DFT results

compound & symmetry & case & theory & remark & result \\
\hline
BaSrZrMnO6 & F-43m & uud state & HSE06 & - & largest spin moment on one atom 2.585 μB; energy relative to the parallel start -11.89 meV per Mn atom \\
Pt2Co3Rh & Pmm2 & - & PBEsol & - & volume 12.7 Å³ per atom \\
Ti2SiMoC4 & P3m1 & - & HSE06 & without LO-TO splitting & highest zone-center phonon frequency 787 cm⁻¹ \\
Sc4SiPS2 & F222 & - & PBEsol & - & density of states within about 0.4 eV of the Fermi level 0.262 states/eV per atom \\
In3Au2Sb3P2 & C2/m & - & PBEsol & - & theoretical band gap 0.00 eV \\
aluminum tetraoxycarbide & Cmc2_1 & - & HSE06 & - & theoretical smallest direct gap 5.332 eV; median energy of the optical transitions 10.90 eV \\
AuSn4InSb4 & P2 & at 4.5 GPa & WC & - & density of states within about 0.2 eV of the Fermi level 0.479 states/eV per atom \\
Hf3Nb2C3N2 & I4/mmm & - & SevenNet-0 (machine-learned potential) & - & lowest optical phonon at the zone centre (negative if imaginary) 70.54 cm⁻¹ \\